oxidation of Si(OH)F$_2$-CH$_2$SiH$_3$ at the Si-C bond by CH₃CO₃H in water (a cluster model of SiC or SiCO), 3 more waters included explicitly, 1 mol dm⁻³ etchant, oxidation proceeds stepwise / LC-ωPBE-D3(BJ)/SMD//B3LYP-D4 (remark: this method missed its lab check; in ωB97M-V/SMD it lies below a neighboring minimum, so is no barrier from that side) / relative Gibbs energy of TS1 (Si-O bond forming and H transfer, 25 °C, separated reactants taken as zero) 50.1 kJ/mol
amorphous oxide with a metal composition of In:Ga:Zn = 1:4:1, Ga atom (bonded to 5 O at 1.84 to 2.05 Å), quenched, defect-free, sample ID 6 / r2SCAN with semicore states (remark: such values missed their lab check; a learned potential made the glass) / C_Q(⁷¹Ga) -11.6 MHz
aqueous Ta-O scission with HF as the etching species (TaO(OH)$_2$-OTaO(OH)$_2$ cluster for Ta$_2$O$_5$), 1 M etchant, 4 more waters treated explicitly, bond from the metal to the incoming group forms first / PBE0-D3(BJ)/SMD//B3LYP-D4 (remark: this method missed its lab check; the vibrations don't confirm a saddle; the metal has fewer neighbors than in many solids, so may react far more easily than its film; the metal may hold too few waters; ωB97M-V's barriers on metals are below measured ones; forms with a further bridge, which can be much lower, were left out) / Gibbs free energy barrier at 25 °C (largest rise from the reactants or any preceding minimum) 60.4 kJ/mol / per-bond log10 TST rate (rate in s⁻¹) for 1 M etchant at T = 25 °C 2.2
amorphous-phase MgSiO$_3$, one H2O molecule, most stable site in a single supercell, center 2.4 Å from the nearest unperturbed host atom, shortest guest–host distance d(H–O) = 1.79 Å, static / r2SCAN+rVV10 (remark: a learned potential made the glass; for the intact gas, which may also react with the glass) / harmonic wavenumber ν̃ of the highest-frequency guest mode in a rigid glass matrix 3630 1/cm / harmonic wavenumber ν̃ of the 2nd highest guest mode in a rigid glass matrix 3330 1/cm / 3rd highest guest harmonic frequency in the frozen-host approximation 1640 1/cm / 4th highest harmonic eigenfrequency of the guest with the glass immobilised 890 1/cm / 5th highest harmonic eigenfrequency of the guest with the glass immobilised 730 1/cm / 6th highest harmonic eigenfrequency of the guest with the glass immobilised 570 1/cm
4H-SiC in P63mc, As on Si's site next to Ga on Si's site, in its lowest form at each charge / DFT-HSE06 (remark: not checked against measurements) / defect relaxation volume for q = 0 6.2 Å3 / rate of change of formation energy with (001) in-plane biaxial tensile strain at charge 0 -160 meV/% / lowest slope of formation energy vs. tensile strain among defect orientations, uniaxial stress along [100], charge 0 -65 meV/% / dE_f/dε for uniaxial stress ∥ [100] (ε > 0 in tension, q = 0, max. over orientations) -63 meV/%
Co(354) slab in No. 225, non-reconstructed, misoriented from the (111) plane / DFT-PBEsol (remark: not checked against measurements) / electron work function 4.8 eV [experiment: Co (fcc, Fm-3m): work function = 5 eV]
Si in Fd-3m, Ir on Si's site at the 90° Shockley partial, Burgers vector 1/6⟨112⟩, line along ⟨110⟩, glide plane (111), core structure: glide set, with the single-period reconstruction, one defect per 15.4 Å of line / HSE06 on r2SCAN geometries (remark: the same calculation in r2SCAN missed its lab check) / defect–dislocation binding energy at E$_F$ = E$_V$ + 0.1 eV, positive for attraction 0.54 eV / defect–dislocation binding energy at E$_F$ = E$_V$ + 0.98 eV, positive for attraction 1.60 eV
iPr-dad adsorbed on Al-terminated NiAl(100), iPr-dad: 1,4-diisopropyl-1,4-diazabutadiene / detailed balance with unit sticking on RPBE//rev-vdW-DF2 (remark: the same calculation in rev-vdW-DF2 missed its lab check on binding energies) / log10 k$_{des}$ (s⁻¹) at 200 °C -2.1 / log10 k$_{des}$ (s⁻¹) at 300 °C 1.8 / log10 k$_{des}$ (s⁻¹) at 400 °C 4.4
polar orthorhombic (Pca21) HfO2 with Y on 6.25% of the cation sites and W on 3.12% of the cation sites, stress-free, one quasi-random Hf29Y2WO64 cell / DFT-PBEsol (remark: not checked against measurements) / lattice constant a 5.240 Å / b lattice parameter 5.033 Å / cell length c 5.057 Å
Al(CH$_3$)$_3$Cl* → Al(CH$_3$)$_3$* + Cl* on Ni(111) / harmonic transition-state theory on optB88-vdW//rev-vdW-DF2 (remark: the same calculation in rev-vdW-DF2 missed its lab check on barriers; a bond is so stretched that an adsorbate may be little more than its pieces; further bonds break past the saddle) / log10 k$_{fwd}$ (s⁻¹) at 200 °C 10.5 / log10 k$_{fwd}$ (s⁻¹) at 300 °C 10.9 / log10 k$_{fwd}$ (s⁻¹) at 400 °C 11.2
amorphous Ga-Zn-O with Ga:Zn = 2:1, metal with a share of the trapped electrons at an O vacancy (charge 0) / r2SCAN ΔSCF (remark: not checked against measurements; a learned potential made the glass; some sites include a lasting rearrangement of the glass) / Ga 2p ⟨ΔE$_b$⟩ over 52 Ga sites (zero at the mean Ga binding energy of the film without defects) -0.43 eV / Ga 2p BE shift vs. the defect-free film's Ga mean (lowest of 52 Ga sites) -1.35 eV / Ga 2p core-level shift (CLS) from the mean Ga 2p BE of the defect-free film, maximum across the 52 sites that are Ga 0.09 eV / Ga 2p binding energy shift scatter (1σ, 52 sites where the selected atom is Ga) 0.29 eV / Ga 2p ⟨ΔE$_b$⟩ over the 46 sites with bonds to 3 O (zero at the mean Ga binding energy of the film without defects) -0.40 eV / Ga 2p ⟨ΔE$_b$⟩ over the 6 sites with bonds to 4 O (zero at the mean Ga binding energy of the film without defects) -0.60 eV
amorphous oxide with a metal composition of In:Ga:Zn = 1:3:6, O atom (bonded to 1 In, 1 Ga and 1 Zn; 3.22 Å from the defect) at an O vacancy (charge 0; the missing O was bonded to 1 Ga and 2 Zn; nearest metals Zn at 1.3 Å, Ga at 1.6 Å, Ga at 2.8 Å, Zn at 2.9 Å and Zn at 3.4 Å) / LAK on r2SCAN geometries (remark: such values missed their lab check; a learned potential made the glass) / ¹⁷O quadrupole coupling constant (C_Q) 4.23 MHz